Computed values

B3LYP-D4/C-PCM gives the wet-etch step in which HF and H3O⁺ in water jointly break the Si-N bond of the SiCN cluster model Si(CH3)3-NHSiH3 (3 more waters included explicitly, 1 mol dm⁻³ etchant with its components already associated, proceeds directly with no adduct) (remark: this method missed its lab check; ωB97M-V's Si-N barriers are far below those from measured etch rates) a Gibbs energy rise at 25 °C (between the two points that set ωB97M-V's barrier) of 42.9 kJ/mol.
B3LYP-D4/C-PCM gives the aqueous cleavage of the Si-H bond of SiH(SiH3)2-H (a cluster model of silicon) by water (1 further explicit water, in pure water, direct path with no adduct) (remark: this method missed its lab check) a Gibbs energy rise at 25 °C (between the two points that set ωB97M-V's barrier) of 176.2 kJ/mol.
B3LYP-D4/C-PCM predicts that the cleavage of the Ge–Ge bond in GeF3-GeH3 (Ge cluster model) by HF in aqueous solution (explicit solvation by 3 further H2O, 1 mol dm⁻³ etchant, by an associative mechanism) (remark: this method missed its lab check; ωB97M-V's barriers for Ge and SiGe are far above those from measured etch rates) has a Gibbs energy rise at 25 °C (between the two points that set ωB97M-V's barrier) of 209.3 kJ/mol.
B3LYP-D4/C-PCM gives OH⁻-mediated Si–N bond breaking in the Si(NH2)3-NHSi(OH)3 cluster model of silicon nitride in water (explicit solvation by 3 further H2O, 1 mol dm⁻³ etchant, by an associative mechanism) (remark: this method missed its lab check; ωB97M-V's Si-N barriers are far below those from measured etch rates) a Gibbs energy rise at 25 °C (between the two points that set ωB97M-V's barrier) of 65.0 kJ/mol.
B3LYP-D4/C-PCM predicts that Si-Ge bond breaking by H2O in the water-solvated Si(GeH3)F2-GeH3 cluster model of SiGe (3 additional explicit water molecules, pure water, associative mechanism) (remark: this method missed its lab check; ωB97M-V's barriers for Ge and SiGe are far above those from measured etch rates) has a Gibbs energy rise at 25 °C (between the two points that set ωB97M-V's barrier) of 75.9 kJ/mol.
B3LYP-D4/C-PCM gives the aqueous cleavage of the Si-O bond of Si(OH)3-OSiH3 (a cluster model of SiO2) by water (6 further explicit waters, in pure water, associative path) (remark: this method missed its lab check) a Gibbs energy rise at 25 °C (between the two points that set ωB97M-V's barrier) of 77.0 kJ/mol.
B3LYP-D4/C-PCM predicts that HBr attack on a Ga(OH)2(H2O)-NH2 cluster representing GaN with Ga–N bond rupture in aqueous medium (via initial addition of the incoming ligand to the metal, 1 M etchant as a preformed complex, 3 added explicit waters) (remark: this method missed its lab check; the metal has fewer neighbors than in many solids, so may react far more easily than its film; the metal may hold too few waters; ωB97M-V's barriers on metals are below measured ones) has a Gibbs energy rise at 25 °C (between the two points that set ωB97M-V's barrier) of 46.7 kJ/mol.
B3LYP-D4/C-PCM predicts that the aqueous cleavage of the Ge-Ge bond of Ge(GeH3)2F-GeH3 (a cluster model of germanium) by F⁻ (3 further explicit waters, etchant at 1 mol/L, associative path) (remark: this method missed its lab check; ωB97M-V's barriers for Ge and SiGe are far above those from measured etch rates) has a Gibbs energy rise at 25 °C (between the two points that set ωB97M-V's barrier) of 144.4 kJ/mol.
B3LYP-D4/C-PCM gives SiH2(SiH3)-SiH3 + H2O (aqueous Si–Si cleavage assisted by H2NCH2CH2NH2, Si cluster model) (explicit solvation by 3 further H2O, 1 mol dm⁻³ etchant, by an associative mechanism) (remark: this method missed its lab check) a Gibbs energy rise at 25 °C (between the two points that set ωB97M-V's barrier) of 90.0 kJ/mol.
B3LYP-D4/C-PCM gives H2SO4-assisted hydrolysis of the Si–O bond in the SiO2 cluster model Si(OSiH3)(OH)2-OSiH3 in aqueous solution (3 extra explicit H2O, [preassociated etchant] = 1 M, associative mechanism) (remark: this method missed its lab check) a Gibbs energy rise at 25 °C (between the two points that set ωB97M-V's barrier) of 73.4 kJ/mol.
B3LYP-D4/C-PCM gives the aqueous cleavage of the Hf-N bond of Hf(NH2)3-NHHf(NH2)3 (a cluster model of a nitrogen-rich nitride of Hf) by HCl (via initial addition of the incoming ligand to the metal, 1 M etchant as a preformed complex, 3 added explicit waters) (remark: this method missed its lab check; rough, as its top isn't a saddle; the metal has fewer neighbors than in many solids, so may react far more easily than its film; the metal may hold too few waters; ωB97M-V's barriers on metals are below measured ones; forms with a further bridge, which can be much lower, were left out) a Gibbs energy rise at 25 °C (between the two points that set ωB97M-V's barrier) of 42.1 kJ/mol.
B3LYP-D4/C-PCM predicts that Si-Si bond cleavage in Si(OH)3-SiH3 (a cluster model of silicon) by HF in aqueous solution (explicit solvation by 2 further H2O, 1 mol dm⁻³ etchant, by an associative mechanism) (remark: this method missed its lab check) has a Gibbs energy rise at 25 °C (between the two points that set ωB97M-V's barrier) of 106.7 kJ/mol.
B3LYP-D4/C-PCM predicts that the cleavage of the Si–H bond in Si(SiH3)(OH)2-H (Si cluster model) by aqueous OH⁻ (explicit solvation by 3 further H2O, 1 mol dm⁻³ etchant, by an associative mechanism) (remark: this method missed its lab check) has a Gibbs energy rise at 25 °C (between the two points that set ωB97M-V's barrier) of 57.4 kJ/mol.
B3LYP-D4/C-PCM gives the aqueous cleavage of the Si-H bond of Si-H on the dimer of a nine-atom cage cut from Si(100) and capped with H (a cluster model of silicon) by HF2⁻ (explicit solvation by 3 further H2O, 1 mol dm⁻³ etchant, by an associative mechanism) (remark: this method missed its lab check) a Gibbs energy rise at 25 °C (between the two points that set ωB97M-V's barrier) of 130.5 kJ/mol.
B3LYP-D4/C-PCM predicts that the nucleophilic cleavage by F⁻ of the Si–N bond in the Si(OH)3-NH2 cluster model of Si3N4 in aqueous media (no further explicit waters, etchant at 1 mol/L, associative path) (remark: this method missed its lab check; with so few waters the separated reactants lie too high, so the etchant seems too reactive; ωB97M-V's Si-N barriers are far below those from measured etch rates) has a Gibbs energy rise at 25 °C (between the two points that set ωB97M-V's barrier) of 59.9 kJ/mol.
B3LYP-D4/C-PCM gives Ge-H bond cleavage in Ge(SiH3)(OH)2-H (SiGe cluster model) by aqueous HF (with 3 extra water molecules treated explicitly, 1 mol L⁻¹ etchant, direct pathway involving no adduct) (remark: this method missed its lab check; a lower path may exist; ωB97M-V's barriers for Ge and SiGe are far above those from measured etch rates) a Gibbs energy rise at 25 °C (between the two points that set ωB97M-V's barrier) of 114.0 kJ/mol.
B3LYP-D4/C-PCM predicts that the aqueous cleavage of the Si-O bond of Si(CH3)3-OSiH3 (a cluster model of a low-k organosilicate) by water (helped by H2PO4⁻) (with 3 extra water molecules treated explicitly, 1 mol L⁻¹ etchant, direct pathway involving no adduct) (remark: this method missed its lab check) has a Gibbs energy rise at 25 °C (between the two points that set ωB97M-V's barrier) of 130.5 kJ/mol.
B3LYP-D4/C-PCM predicts that the aqueous cleavage of the Ti-O bond of Ti(OH)3-OSi(OH)3 (a cluster model of a silicate of Ti) by F⁻ (3 further explicit waters, etchant at 1 mol/L, a path on which the metal first binds the new group) (remark: this method missed its lab check; the metal has fewer neighbors than in many solids, so may react far more easily than its film; the metal may hold too few waters; ωB97M-V's barriers on metals are below measured ones; forms with a further bridge, which can be much lower, were left out) has a Gibbs energy rise at 25 °C (between the two points that set ωB97M-V's barrier) of 44.1 kJ/mol.
B3LYP-D4/C-PCM predicts that HF-mediated Si–O cleavage of Si(OH)3-OGe(OH)3 in water (cluster model for the oxide of SiGe) (explicit solvation by 3 further H2O, 1 mol dm⁻³ etchant, by an associative mechanism) (remark: this method missed its lab check) has a Gibbs energy rise at 25 °C (between the two points that set ωB97M-V's barrier) of 45.0 kJ/mol.
B3LYP-D4/C-PCM predicts that the wet-etch step in which aqueous OH⁻ breaks the Si-Ge bond of the SiGe cluster model SiH2(OH)-GeH3 (explicit solvation by 3 further H2O, 1 mol dm⁻³ etchant, by an associative mechanism) (remark: this method missed its lab check; ωB97M-V's barriers for Ge and SiGe are far above those from measured etch rates) has a Gibbs energy rise at 25 °C (between the two points that set ωB97M-V's barrier) of 68.6 kJ/mol.
B3LYP-D4/C-PCM predicts that the Si-C bond-breaking step in wet etching of low-k SiCOH (modeled by the SiF3-CH3 cluster) by aqueous HF2⁻ (explicit solvation by 2 further H2O, 1 mol dm⁻³ etchant, by an associative mechanism) (remark: this method missed its lab check) has a Gibbs energy rise at 25 °C (between the two points that set ωB97M-V's barrier) of 140.6 kJ/mol.
B3LYP-D4/C-PCM gives HCl attack on a SiF3-OSi(OH)3 cluster representing SiO2 with Si–O bond rupture in aqueous medium (3 extra explicit H2O, [preassociated etchant] = 1 M, associative mechanism) (remark: this method missed its lab check) a Gibbs energy rise at 25 °C (between the two points that set ωB97M-V's barrier) of 66.4 kJ/mol.
B3LYP-D4/C-PCM predicts that H3PO4-assisted hydrolysis of the Si–O bond in the SiO2 cluster model Si(OSiH3)2(OH)-OSiH3 in aqueous solution (explicit solvation by 3 further H2O, 1 mol dm⁻³ etchant, by an associative mechanism) (remark: this method missed its lab check) has a Gibbs energy rise at 25 °C (between the two points that set ωB97M-V's barrier) of 77.4 kJ/mol.
B3LYP-D4/C-PCM predicts that the aqueous cleavage of the B-O bond of [B(OH)3-OSiH3]⁻ (a cluster model of borosilicate glass) by HF with H3O⁺ (3 further explicit waters, etchant at 1 mol/L, its parts already together, dissociative path) (remark: this method missed its lab check) has a Gibbs energy rise at 25 °C (between the two points that set ωB97M-V's barrier) of 39.4 kJ/mol.
B3LYP-D4/C-PCM predicts that the reaction of the silicon oxynitride model cluster Si(OSiH3)3-NHSiH3 with aqueous HF2⁻ to break the Si–N bond (explicit solvation by 3 further H2O, 1 mol dm⁻³ etchant, by an associative mechanism) (remark: this method missed its lab check; ωB97M-V's Si-N barriers are far below those from measured etch rates) has a Gibbs energy rise at 25 °C (between the two points that set ωB97M-V's barrier) of 61.4 kJ/mol.
B3LYP-D4/C-PCM predicts that the aqueous cleavage of the Si-O bond of Si(OH)3-OSn(OH)3 (a cluster model of a silicate of Sn) by HF (3 further explicit waters, etchant at 1 mol/L, associative path) (remark: this method missed its lab check; the metal has fewer neighbors than in many solids, so may react far more easily than its film; the metal may hold too few waters; forms with a further bridge, which can be much lower, were left out) has a Gibbs energy rise at 25 °C (between the two points that set ωB97M-V's barrier) of 70.0 kJ/mol.
B3LYP-D4/C-PCM predicts that Si-O bond breaking by H2O in the water-solvated Si(OH)F2-OSi(OH)3 cluster model of SiO2 (3 additional explicit water molecules, pure water, associative mechanism) (remark: this method missed its lab check) has a Gibbs energy rise at 25 °C (between the two points that set ωB97M-V's barrier) of 51.6 kJ/mol.
B3LYP-D4/C-PCM predicts that the aqueous cleavage of the Y-O bond of Y(OH)2(H2O)-OY(OH)2(H2O) (a cluster model of Y2O3) by HF (3 further explicit waters, etchant at 1 mol/L, a path on which the metal first binds the new group) (remark: this method missed its lab check; the metal has fewer neighbors than in many solids, so may react far more easily than its film; the metal may hold too few waters; ωB97M-V's barriers on metals are below measured ones; forms with a further bridge, which can be much lower, were left out) has a Gibbs energy rise at 25 °C (between the two points that set ωB97M-V's barrier) of 34.4 kJ/mol.
B3LYP-D4/C-PCM predicts that the wet-etch step in which aqueous HF2⁻ breaks the Si-O bond of the SiO2 cluster model Si(OSiH3)2F-OSiH3 (explicit solvation by 3 further H2O, 1 mol dm⁻³ etchant, by an associative mechanism) (remark: this method missed its lab check; B3LYP-D4 and ωB97M-V disagree, so the saddle may be misplaced) has a Gibbs energy rise at 25 °C (between the two points that set ωB97M-V's barrier) of 75.9 kJ/mol.
B3LYP-D4/C-PCM gives the wet-etch step in which aqueous NH2OH, reacting through its O, breaks the Si-O bond of Si(OH)3-OSiH3 (cluster model for SiO2) (explicit solvation by 3 further H2O, 1 mol dm⁻³ etchant, by an associative mechanism) (remark: this method missed its lab check) a Gibbs energy rise at 25 °C (between the two points that set ωB97M-V's barrier) of 94.3 kJ/mol.
B3LYP-D4/C-PCM predicts that the aqueous cleavage of the Si-Si bond of SiF-Si across the dimer of a nine-atom cage cut from Si(100) and capped with H (a cluster model of silicon) by HF (explicit solvation by 3 further H2O, 1 mol dm⁻³ etchant, by an associative mechanism) (remark: this method missed its lab check) has a Gibbs energy rise at 25 °C (between the two points that set ωB97M-V's barrier) of 90.6 kJ/mol.
B3LYP-D4/C-PCM gives Si–Si bond rupture by NH3 in an aqueous medium for silicon modeled as SiH3-SiH3 (with 3 extra water molecules treated explicitly, 1 mol L⁻¹ etchant, direct pathway involving no adduct) (remark: this method missed its lab check) a Gibbs energy rise at 25 °C (between the two points that set ωB97M-V's barrier) of 139.4 kJ/mol.